Computed values

Crystal	Symmetry	Case	Functional	Remark	Result
reaction Zr(N(CH3)2)3Cp(g) + 2 SiH3CH3(g) → ZrSi2(s) + 3 CH3NCH2(g) + 7/2 C2H4(g) + 3 H2(g)	-	-	rev-vdW-DF2	this method missed its lab check, putting depositions too far uphill	electronic contribution to the reaction energy 5.49 eV; thermodynamic driving force as ΔG of reaction at 200 °C, each gas at 1 bar 0.71 eV; thermodynamic driving force as ΔG of reaction at 300 °C, each gas at 1 bar -0.19 eV; thermodynamic driving force as ΔG of reaction at 400 °C, each gas at 1 bar -1.09 eV
SiClF2 adsorbed on Si/Ti-terminated Ti5Si3(0001)	-	-	rev-vdW-DF2	the program warned about an electronic state	sum of net atomic Bader charges over the adsorbate -0.85 e; adsorbate-induced work function change, one adsorbate per 1.44 nm² 0.25 eV; highest harmonic vibrational frequency of the adsorbate 822 cm⁻¹
C-doped 2H-WSe2 (P63/mmc) with 2.08% of Se sites substituted (6.7×10²⁰ cm⁻³)	-	bulk layered structure, periodically repeated neutral impurities, r2SCAN+rVV10 lattice of the pure host, spin-orbit coupling not included	r2SCAN on r2SCAN+rVV10 geometries	not checked against measurements	change in CBM energy due to doping, with the host atom cores as reference 0.079 eV; band-unfolding weight of the CBM state 88 %; C character at the bottom of the conduction band 0.3 %
tetragonal STO	-	Ni-on-Ti substitution (NiTi), charge -1, spin 1/2, about C1 symmetry, nucleus: O with 1 Ni at 1.92 Å, 1 Ti at 1.92 Å and 4 Sr at 2.66 to 2.79 Å, 1.92 Å from the atom with the most spin	r2SCAN on HSE06 geometries	some of the distortion may be the host's own; in a test radical the isotropic part was over 25% off the all-electron value	¹⁷O isotropic hyperfine coupling constant -11.2 MHz; A_dip(¹⁷O) (A∥ = A_iso + 2A_dip) 1.72 MHz
the gas-phase dissociation P(NH2)(OtBu)2 → P(OtBu)2 + NH2	-	-	B2GP-PLYP-D3(BJ)//ωB97X-D3(BJ)	not checked against measurements	BDE at 0 K 3.51 eV
gas-phase proton-transfer reaction SiH3F + H2 → SiH4 + HF	-	-	transition-state theory with Eckart tunneling on CCSD(T)//ωB97X-D3(BJ)	the same calculation in ωB97M-V missed its lab check on rates	log10 rate constant (cm3 molecule-1 s-1, 100 °C, high-P limit) -46.9; log10 rate constant (cm3 molecule-1 s-1, 200 °C, high-P limit) -39.4; log10 rate constant (cm3 molecule-1 s-1, 300 °C, high-P limit) -34.5; log10 rate constant (cm3 molecule-1 s-1, 400 °C, high-P limit) -31.0
(2×1)-reconstructed Si0.5Ge0.5(100) with each dimer atom capped by a single H	-	N atom (in C6H18AlN3; bonded to 2 C and Al; one of 2 alike) of reacted Al(NMe2)3 (inserted into a surface Ge-Si bond), 0.82 nm⁻² coverage	PBEsol ΔSCF on r2SCAN+rVV10 geometries	its lab check passed, but had no case like this; one random arrangement of the alloy; other products may be lower	N 1s BE (vs. E_vac of the adsorbate-free surface, one-point calibration to experiment) 402.23 eV
silicon (100) surface, initially bare with p(2×2) buckled dimers, with 10.2 × 10¹⁴ N atoms/cm² adsorbed	-	A = 1.18 nm² per surface cell	r2SCAN+rVV10	a rebuilt layer, which a real surface needn't reach; from a provisional projection	average N-Si ICOHP for added N bonded to 3 Si (at least one of them more than 0.6 Å above the N) -7.40 eV; avg. N-Si ICOBI bond order (added N bonded to 3 Si, ≥1 of them over 0.6 Å above it) 0.79
bare Ag(111) surface	-	band of the antisymmetric deformation of CH3 bonded to N (mixed with the antisymmetric deformation of CH3 bonded to Si; the lower in wavenumber of 2 such; 2 modes per cell) at the reacting site after the step SiMe3(NMe2) → SiMe3* + NMe2*, A_cell = 1.2 nm²	rev-vdW-DF2	such values missed their lab check in r2SCAN+rVV10; the product may have lower forms	intensity-weighted harmonic frequency ΣI_iω_i/ΣI_i 1386 cm⁻¹
a single W adatom on bare WC(0001), ending in W	-	-	r2SCAN+rVV10	-	distance to the closest W atom at the transition state for the easiest surface hop 2.43 Å; elevation above the unadsorbed surface's outermost atom at the activated state of the easiest hop 1.90 Å; Bader charge at the saddle point of the lowest-barrier hop -0.27 e; unsigned Hirshfeld spin moment of the adatom in the transition state for the easiest hop 0.00 Bohr magnetons
Nb3B4	Immm, No. 71	J ⟂ [010] within the (101) surface plane, single crystal, Fuchs-Sondheimer-type diffuse surfaces with p = 0	r2SCAN + a Boltzmann size-effect model	not checked against measurements; its bulk resistivity comes from a calculation that missed its lab check	ρ_film (5 nm, 295 K) 23.3 μΩ·cm; ρ_film (10 nm, 295 K) 17.3 μΩ·cm; ρ_film (20 nm, 295 K) 14.2 μΩ·cm
the gas-phase protolysis MoO2(NH2)Cl + NH3 → MoO2(NH2)2 + HCl	-	-	r2SCAN-D4//ωB97X-D3(BJ)	the same calculation in ωB97M-V missed its lab check on activation energies; the saddle lies below the separated products	ΔH‡ (298 K, singlet path, vs. separated reactants) 44.5 kJ/mol
SiO2 on InGaZnO4 (both amorphous, model 2)	-	Zn atom (bonded to 3 O at 1.89 to 1.97 Å and 1 F at 2.14 Å; bonded to the added F; 4.2 Å into the amorphous InGaZnO4 from the interface) at an O vacancy with added F (charge +1; 3.5 Å into the amorphous InGaZnO4 from the interface) in a stack	PBEsol ΔSCF on HSE06 geometries	atoms' shifts narrowly missed their lab check; one small model of the interface	EB(Zn 2p, with defect) − EB(Zn 2p, same atom without defect) 0.74 eV; initial-state Zn 2p binding energy shift relative to the same atom in the defect-free structure 0.66 eV; core-hole screening contribution to the Zn 2p shift with respect to the same atom in the absence of the defect 0.08 eV
TaP (tantalum phosphide)	I4_1md, No. 109	unsupported (001) film with a thickness of 0.57 nm, made, 4 atomic planes, different top and bottom terminations (top: Ta), ordered array of 9 N adatoms per nm² on the upper surface, at 300 K, current flow in the better-conducting in-plane ⟨100⟩ direction	PBEsol on rescaled r2SCAN geometries	not checked against measurements	ballistic conductance per unit width G/W 6.43 G₀/nm; ballistic electrical conductance divided by cross-section area 0.879 ×10¹⁵ S/m²; ballistic conductance per unit area normalised by its bulk value 17.3; electrical conductivity normalized to the bulk value for the same constant relaxation time 12.4
zinc-blende gallium(III) phosphide	F-43m, No. 216	Hf-on-Ga substitution (HfGa), -1 charge state, spin-1, near-C_3v symmetry	DD-PBE0 on HSE06 geometries	-	total gallium spin population 0.50 electrons; total hafnium spin population 0.85 electrons; total phosphorus spin population 0.65 electrons
the gas-phase protolysis Ta(NH2)Cl4 + NH3 → Ta(NH2)2Cl3 + HCl	-	-	ωB97M-V//ωB97X-D3(BJ)	-	Eckart tunnelling correction κ for the highest-energy TS at 100 °C 1; Eckart tunnelling correction κ for the highest-energy TS at 200 °C 1; Eckart tunnelling correction κ for the highest-energy TS at 300 °C 1; Eckart tunnelling correction κ for the highest-energy TS at 400 °C 1
bare rutile-phase TiO2 (110) substrate	-	C atom (in C6H18HfN3; bonded to 3 H and N; one of 6 alike) of reacted Hf(NMe2)4 (split into C6H18HfN3 (on O and Ti) and C2H6N (on Ti)), 0.87 nm⁻² coverage	PBEsol ΔSCF on r2SCAN+rVV10 geometries	its lab check passed, but had no case like this; other products may be lower	C 1s BE (vs. E_vac of the adsorbate-free surface, one-point calibration to experiment) 290.95 eV
ordered AlSb0.125As0.875	F-43m, No. 216	Zr-on-Al substitution (ZrAl), ordered alloy, 16e site, 4 As neighbours at a mean 2.48 Å	r2SCAN with HSE06 band edges + a polaron self-interaction correction	such peaks were too low in GaN; this method missed its lab check on levels	PL band maximum ħω_max for radiative capture of a VBM hole in charge state 0 1.04 eV
C	Fd-3m	Be on C's site next to Sn on C's site, charge -1, spin 1/2, about C3v symmetry, nucleus: Be with 6 C at 1.62 to 2.06 Å and 1 Sn at 1.96 Å, part of the defect and with the most spin	DD-PBE0 on HSE06 geometries	-	isotropic ⁹Be HFCC a_iso -38.3 MHz; axial hyperfine constant (A∥ − a_iso)/2 of the ⁹Be nucleus -4.21 MHz; ⁹Be nuclear quadrupolar coupling constant CQ 1.67 MHz; N↑ − N↓ in the atom's Voronoi cell 0.217 electrons
ordered Hf0.5Zr0.5O2	Pc, No. 7	Ga-on-Hf substitution adjacent to a W-on-Hf substitution (GaHf–WHf), ordered alloy, ground-state structure in each charge state	DD-r2SCAN	not checked against measurements	(0/-) defect level above the top of the valence band 4.10 eV; pressure dependence of the (0/-1) level above EV, d(ET − EV)/dP 14 meV/GPa; pressure derivative of the (0/-1) level depth below the conduction-band minimum 0 meV/GPa
reactant-side complex (gas-phase ligand exchange, HfF4 + SiH(CH3)3 → HfHF3 + SiF(CH3)3)	-	singlet spin state	ωB97X-D3(BJ)	-	d(Si–F) for the bond formed by the reaction 3.20 Å; Mayer bond order for the silicon–fluorine bond established in the course of the reaction 0.00
CuCl(110) facet	-	reaction Cu(NMe3)* + Cl* → Cu vacancy + CuCl(NMe3)(g) at a top Cu atom (originally bonded to 3 Cl), A = 1.60 nm² per surface cell	rev-vdW-DF2//r2SCAN+rVV10	not checked against measurements; the whole slab distorted, so it may not be the real surface	desorption energy of the volatile etch product 1.53 eV
the reaction ScCp3* → ScCp2* + (Cp)* on Al/Sc-terminated Al3Sc(111) precovered with 3.4 C2H5 per nm²	-	2.03 nm² cell	rev-vdW-DF2	this method missed its lab check on clean surfaces' barriers; the layer rearranges into a higher form than its reference, and a lower one may exist; only an estimate, as no saddle converged	intrinsic activation energy of the surface step, from the adsorbed reactant 0.03 eV
α-aluminum oxide	R-3c, No. 167	Si-on-Al substitution adjacent to a Zr-on-Al substitution (SiAl–ZrAl), charge -1, spin 1/2, about C1 symmetry, nucleus: O with 1 Si at 1.75 Å and 3 Al at 1.87 to 2.13 Å, 3.58 Å from the atom with the most spin	DD-PBE0 on HSE06 geometries	this charge is never the stable one	¹⁷O isotropic hyperfine coupling constant -8.01 MHz; A_dip(¹⁷O) (A∥ = A_iso + 2A_dip) -0.98 MHz; ¹⁷O quadrupolar coupling constant CQ 2.84 MHz; N↑ − N↓ in the atom's Voronoi cell 0.007 electrons
wurtzite aluminum nitride	-	Ga-on-Al substitution adjacent to a Ga-on-Al substitution (GaAl–GaAl), defect charge of 0	r²SCAN	such values missed their lab check, which had only other elements	Al 2p initial-state CLS (binding-energy scale, perfect-crystal reference) of one atom at a distance of 2.7 Å from the defect centre -0.07 eV; Al 2p initial-state CLS (binding-energy scale, perfect-crystal reference) of one atom at a distance of 3.8 Å from the defect centre -0.01 eV; Al 2p initial-state CLS (binding-energy scale, perfect-crystal reference) of one atom at a distance of 3.9 Å from the defect centre -0.02 eV; initial-state EB(defective) − EB(pristine) for Al 2p, averaged over 4 atoms 4.4 Å from the defect center -0.03 eV
zinc blende GaN with Ca on 16.7% of the cation sites and Nb on 8.33% of the cation sites	-	stress-free, one quasi-random Ga36Ca8Nb4N48 cell	r2SCAN+rVV10	the same calculation in HSE06 missed its lab check	calculated bandgap energy (counting any defect levels) 1.0 eV
(111) surface of TiN with a full NH overlayer where the next nitrogen layer would lie	-	C atom (in C5H5Mg; bonded to H, 2 C and Mg; one of 5 alike) of the adsorbed product of the step N-H* + MgCp2 → N-Mg(C5H5)* + CpH, 1.08 nm⁻² coverage	PBEsol ΔSCF on r2SCAN+rVV10 geometries	not checked against measurements; an idealized termination; the product may have lower forms; the hole is probably overscreened in this small cell	core-level C 1s binding-energy shift (relative to C bonded to H, 2 C and Mg in gaseous MgCp2, after adding the adsorbate-free surface's work function) -2.43 eV
diffusion of the pair of substitutional S and a vacancy on Al sites along the coincidence interface of Al3Sc(111) with N-terminated wurtzite AlN(000-1)	-	matched at 4:13 surface cells, rotated by 13.9°, AlN strained by 3.2% and 3.2%	GGA-PBEsol	the same calculation in r2SCAN missed its lab check; an idealized interface	segregation energy referenced to the identical defect in bulk Al3Sc (negative values favor segregation) -2.18 eV
cubic gallium(III) arsenide	-	N-on-As substitution adjacent to a S-on-As substitution (NAs–SAs), charge +1, Cs symmetry, atom: the defect's N, with 4 Ga as neighbours	r²SCAN	the cell may be too small	maximum eigenvalue of the atom's 3×3 on-site Hessian block (all other atoms frozen) 10.9 eV/Å²; intermediate principal value of the onsite force-constant tensor Φii (all other atoms clamped) 9.82 eV/Å²; on-site force constant along the softest direction (all other atoms fixed) 8.91 eV/Å²
gas-phase oxidative addition Ru(Me-amd)2(CO) + CH4 → RuH(Me-amd)2(CH3)(CO)	-	Me-amd: N,N'-dimethylacetamidinate	PW6B95-D3(BJ) on a saddle from the learned potential OrbMol-v2	not checked against measurements; DFT didn't confirm this saddle	transition-state energy without ZPE or thermal corrections vs. the free reactants (singlet route, step 1 of 2) 17.7 kJ/mol
gaseous AsH2(SMe)	-	name: (methanethiolato)arsine	G0W0@ωB97X-D3(BJ)//ωB97X-D3(BJ)	not checked against measurements	electron binding energy of occupied level 8, numbered downward from the highest with degenerate levels taken together 21.5 eV; electron binding energy of occupied level 9, numbered downward from the highest with degenerate levels taken together 24.4 eV
indium zinc oxide (amorphous, 2 In per 1 Zn)	-	Zn atom (bonded to 4 O; 3.39 Å from the defect) at an O vacancy holding one H (charge -1; as H on metal; the missing O was bonded to 4 In; nearest metals In at 1.7 Å, In at 2.4 Å, In at 2.5 Å, In at 2.5 Å and Zn at 2.8 Å)	r²SCAN	not checked against measurements; a learned potential made the glass; it may ionize in a larger cell; metals trap two of the electrons, and in HSE06 such forms are almost never as stable as charge +1; includes a lasting rearrangement of the glass; without the cell's charged background, about 0.2 eV higher per unit of positive charge; with the core hole its sign may differ	Zn 1s XPS binding energy shift (initial-state approximation) referenced to the mean of all Zn sites in the defect-free film -0.20 eV; initial-state Zn 1s core-level binding energy shift relative to the same atom in the defect-free structure -0.10 eV